Calculated properties

Task: estimate the HSEsol result for Ge2As2Te5 (space group P-3m1, trigonal).
Answer: calculated widest gap near the Fermi level 0.526 eV and calculated gap between filled and empty levels 0.526 eV

Task: estimate the r2SCAN result for Cs2PbCdCl6 (space group P4/mmm, tetragonal).
Answer: density 4.033 g/cm³, mean distance to the nearest neighbour 2.887 Å, lattice constant a 5.516 Å, lattice constant c 10.80 Å and mean distance from Cl to its 2 nearest neighbours 2.739 Å